r²SCAN on r²SCAN+rVV10 geometries gives an unsupported 6-cation-layer Hf0.5Zr0.5O2 (101) slab cleaved from the tetragonal P42/nmc phase (2 H2O adsorbed on each side of the slab per 45 Å² cell, Hf and Zr on alternating planes, indexed to a 3.6 × 3.6 × 5.2 Å bulk cell) (remark: not checked against measurements; sensitive to the arrangement of H) a magnitude of the vacuum potential step across the slab of 0.30 eV.